Computed values

[ωB97M-V/SMD//B3LYP-D4] aqueous cleavage of the Sn-O bond of Sn(CH3)(OH)2-OSn(OH)2CH3 (a cluster model of a tin-oxo resist) by HF2⁻, with 3 extra explicit water molecules and 1 M etchant, route where the new group first attaches to the metal (remark: this method missed its lab check; includes the metal's uptake of water; the metal may hold too few waters; forms with a further bridge, which can be much lower, were left out): electronic energy of the third intermediate relative to the separated reactants (with the bond whole and a new group other than water on the metal) = -133.0 kJ/mol, TS4 electronic energy relative to infinitely separated reactants (Sn-O bond scission) = -93.5 kJ/mol, product complex (PC) electronic energy relative to infinitely separated reactants = -119.7 kJ/mol
[ωB97M-V//ωB97X-D3(BJ)] gas-phase ion-pair formation e⁻ + CoMe(CO)2 → Co(CO)2⁺ + CH3⁻ + e⁻ (remark: not checked against measurements): thermochemical reaction threshold ΔE(0 K) = 8.56 eV
[CCSD(T)//PBE0-D3(BJ)] gas-phase reaction TeH(tBu) → Te + isobutane (remark: not checked against measurements; the products need a change of spin): enthalpy of activation, ΔH‡, at T = 298 K for one step = 160.2 kJ/mol
[r2SCAN] glassy InGaZnO4, O atom (bonded to 1 Ga and 2 Zn; 3.44 Å from the defect) at an O vacancy holding two H (charge 0; as two H on metals; the missing O was bonded to 1 Ga and 2 Zn; nearest metals Zn at 1.5 Å, Zn at 2.7 Å, Zn at 2.8 Å, Zn at 3.5 Å and Ga at 3.5 Å) (remark: not checked against measurements; a learned potential made the glass; the structure isn't a minimum in HSE06; includes a lasting rearrangement of the glass; with the core hole its sign may differ): initial-state chemical shift of the O 1s binding energy from its mean in the defect-free film = -0.07 eV, defect-induced initial-state shift in the O 1s binding energy of the same atom = -0.09 eV
[rev-vdW-DF2] MoO2NCl adsorbed on Mo/N-terminated β-Mo2N(001) (remark: this method missed its lab check): ΔE_form, energy zero set by solid Mo and HCl, NH3, H2O and H2 gases = -3.77 eV
[RPBE//PBE0-D3(BJ)] the gas-phase reaction Al(CH3CH(CH2)CH3)2I → AlI + CH3CH(CH3)CH2CH2CH(CH3)CH3 (remark: not checked against measurements): reaction enthalpy at 298 K = 67.0 kJ/mol
[RPBE//rev-vdW-DF2] cyclo[CH2CH2CH2CH2CH2CH2]* → cyclo[CH2CH2CH2CH2CH2CH]* + H* on the Si-terminated (110) surface of Mo3Si (remark: not checked against measurements): reaction energy for separately adsorbed reactants and products = 0.62 eV
[r2SCAN+rVV10//rev-vdW-DF2] layer of F adatoms on the Ni-terminated (100) face of delta-phase Ni2Si (axes b < a < c), supercell area of 1.05 nm² (remark: not checked against measurements; the surface itself rearranges): mean reaction energy per adsorbate for forming the adlayer from F2(g), at 5.7 nm⁻² = -3.63 eV, mean reaction energy per adsorbate for forming the adlayer from F2(g), at 7.6 nm⁻² = -3.60 eV, mean reaction energy per adsorbate for forming the adlayer from F2(g), at 9.6 nm⁻² = -3.51 eV, mean reaction energy per adsorbate for forming the adlayer from F2(g), at 11.5 nm⁻² = -3.48 eV